First-principles data

According to r2SCAN+rVV10, SrAgRb2Cl5 [Cmc2_1] has a rubidium 4p occupation number per atom of 6.0, an occupied Rb 4p band centre relative to the VBM of -9.39 eV, a silver 4d occupation number per atom of 9.9, an occupied Ag 4d band centre relative to the VBM of -1.69 eV, a chlorine 3p occupation number per atom of 5.8 and an occupied Cl 3p band centre relative to the VBM of -2.23 eV.
According to r2SCAN, Zr2HfSc8 [C2/m] has a d ln μ/d ln V of the magnetic moment μ of 5.27 and a bulk modulus (K) of 59.5 GPa.
At the r2SCAN+rVV10 level, PtK2As2Se6 [P-3] shows an energy separation between the two highest valence bands of 0.46 eV.
According to r2SCAN, Ga6NbSc5 [C2/m] has a zz component of the Nb electric-field-gradient tensor in its principal axis system of 3.44 ×10²¹ V/m², a ηQ(Nb) of 0.35, a magnitude of CQ(Nb) of 26.6 MHz and a frequency of the uppermost Nb NQR line of 4.39 MHz.